| Formula | System | Functional | Remark | Si Bader charge (ground state) [e] | Bader charge on Si in the core-hole state, including the charge of the hole [e] | Gain in QTAIM electron population of the adsorbate due to the core hole (exaggerates the charge transfer) |
|---|---|---|---|---|---|---|
| pristine α-Al2O3(1-102) | Si atom (bonded to 3 C and Cl) of intact adsorbed SiMe3Cl, surface coverage 0.82 nm⁻² | r2SCAN on r2SCAN+rVV10 geometries | at best metastable, as a reacted form is lower | 2.79 | 1.82 | 0.10 |
| fluorinated wurtzite ZnO(0001), with 5.6 bridging F per nm² | Si atom (in C3H9Si; bonded to 3 C, and to F of the surface) of reacted SiMe3Cl (split into C3H9FSi (with F from the slab, with no bond to the surface) and Cl (on Zn)), surface coverage 0.92 nm⁻² | r2SCAN on r2SCAN+rVV10 geometries | the slab has an unscreened polarization field; other products may be lower | 2.90 | 2.12 | 0.20 |